r²SCAN molecular dynamics predicts that the recoil ejection of OH from the surface of amorphous SiO2 with 1.4 free OH per nm² (kick along the outward normal to the group OH as a whole, which has 1 O-Si bond to the surface and whose O lies 0.11 Å below the highest atom, 1.45 nm² cell at 0 K, one trajectory after a recoil of 8.042 eV) (remark: a learned potential made the glass) has a kinetic energy of the OH centre-of-mass motion normal to the surface after 5.78 fs of 6.77 eV, a kinetic energy of the OH centre-of-mass motion normal to the surface after 12.34 fs of 4.64 eV, a kinetic energy of the OH centre-of-mass motion normal to the surface after 20.22 fs of 2.78 eV, a kinetic energy of the OH centre-of-mass motion normal to the surface after 29.21 fs of 1.57 eV, a kinetic energy of the OH centre-of-mass motion normal to the surface after 44.21 fs of 0.74 eV and a kinetic energy of the OH centre-of-mass motion normal to the surface after 65.21 fs of 0.34 eV.